DFT results

Formula & Space group & Theory & Result & experimental value \\
\hline
Mn₂TiSi₆ & C222, No. 21 & GGA-PBE & atomic volume 12.3 Å3/atom & - \\
BiPb₄Pt₃ & P6₃/mmc, No. 194 & r²SCAN & atomic volume 24.9 Å3/atom & - \\
Fe₂Sr₃TeO₉ & P3̄m1, No. 164 & r²SCAN+U & formation energy from the elements -2.35 eV atom⁻¹ & - \\
ReCoO₄ & Cmmm, No. 65 & r²SCAN+U+rVV10 & FM stabilisation energy against the most favourable competing order -39.7 meV per magnetic atom & - \\
Cr₂VO₈As & Amm2, No. 38 & r²SCAN & maximum local magnetic moment 2.35 μB; magnetization 0.00 T; FM stabilisation energy against the most favourable competing order -15 meV per magnetic atom & - \\
LaCoIn5 & P4/mmm & r²SCAN & formation energy from the elements -0.33 eV atom⁻¹ & - \\
Ni₂Cd₅O₈ & Immm, No. 71 & r²SCAN+U & maximum local magnetic moment 1.71 μB; magnetization 0.00 T; FM stabilisation energy against the most favourable competing order -7 meV per magnetic atom & - \\
LiRuP3 & P63/mmc & HSE & calculated band gap 0.60 eV & - \\
BeNaAs & P6̄m2, No. 187 & r²SCAN+rVV10 & theoretical density 3.15 g cm⁻³; cohesive energy Ec 3.19 eV atom⁻¹ & BeNaAs (Ni2In type, P63/mmc): density 3.16 g/cm³ (directly measured density) \\
K2Cu2GeS4 & P2/c & HSE & atomic volume 22.1 Å3/atom & - \\
LaRu4B4 & P42/n & r²SCAN & Fermi-level density of states projected onto boron p orbitals 0.098 per eV per atom of any kind & - \\
Mn₃Bi₂O₉ & P2/m, No. 10 & r²SCAN+U & formation energy from the elements -1.60 eV atom⁻¹ & - \\